Formula  Space group  System  Functional  Result
In4GaP5  Cm  -  r2SCAN meta-GGA  lattice constant a 7.125 Å; lattice constant b 4.114 Å; lattice constant c 16.99 Å
PbZnSSe  P3m1  -  PBE+D3(BJ)  lattice constant a 3.921 Å; lattice constant c 15.17 Å
NaZnH₃  No. 221  sodium-site cadmium (Cd_Na), 1 in 8  DFT (PBEsol)  lattice constant a 3.645 Å; mean distance from the doped site to its 12 nearest neighbours 2.607 Å; change in volume per atom 0.798 %
Si2CGe  P3m1  -  DFT (PBE)  lattice constant a 3.463 Å; lattice constant c 5.955 Å; density 3.780 g/cm³; mean distance to the nearest neighbour 2.049 Å; shortest distance between two atoms 1.921 Å
NbSnS₂  No. 194  sulfur-site selenium (Se_S), 1 in 16  DFT (PBEsol)  lattice constant a 3.302 Å; lattice constant c 17.38 Å; mean distance from the doped site to its 3 nearest neighbours 2.562 Å; change in volume per atom 0.741 %
PtSeTe  No. 156  tellurium-site chlorine (Cl_Te), 1 in 9  PBE+D3(BJ)  lattice constant a 3.906 Å; lattice constant c 4.908 Å; mean distance from the doped site to its 3 nearest neighbours 2.600 Å; change in volume per atom -0.652 %
Ga₂AlP₂As  No. 156  -  DFT (PBE)  lattice constant a 3.949 Å; lattice constant c 9.668 Å
GaAlSbBi  No. 156  bismuth-site silicon (Si_Bi), under +0.75% of biaxial strain in the (0001) plane (on the ordered crystal's own axes), 11.1% Si  DFT (PBE)  lattice constant a 4.494 Å; lattice constant c 7.260 Å; mean distance from the doped site to its 4 nearest neighbours 2.485 Å; change in volume per atom -0.999 %
GaAl3As4  P-4m2  Zn substituting for Ga, 1 in 4  DFT (PBE)  lattice constant a 4.048 Å; lattice constant c 11.54 Å; mean distance from the doped site to its 4 nearest neighbours 2.478 Å; change in volume per atom -0.186 %
Hf₂Zr₂SnS₁₀  No. 164  -  PBE+D3(BJ)  lattice constant a 3.626 Å; lattice constant c 28.77 Å
IrPtO₄  No. 164  oxygen-site chlorine (Cl_O) (next to 3 Pt), under -1.6% of biaxial strain in the (0001) plane, 25% Cl  PBE+D3(BJ)  lattice constant a 3.094 Å; lattice constant c 9.525 Å; change in volume per atom 11.82 %
AlB2-type YB₂  No. 191  boron-site carbon (C_B), 6.25% C  r2SCAN meta-GGA  lattice constant a 3.269 Å; lattice constant c 3.871 Å; mean distance from the doped site to its 3 nearest neighbours 1.868 Å; change in volume per atom -1.676 %